Compound	Space group	Theory	Hill-averaged Poisson ratio
Se₆TiVZr	Cm, monoclinic	r²SCAN+D3(BJ)	0.311